Calculations on neutral antisite niobium on the titanium sublattice (Nb(Ti)) in intermetallic TiNb2Pt in P42/mmc, #131 (32-atom cell) with vdW-DF3-opt1 yield an electronic density of states near the Fermi level (within about 0.4 eV) of 0.939 states/eV per atom. Calculations on ZnHgGeTe4 in C2, #5 with MS0 yield a calculated VBM–CBM gap of 0.4 eV.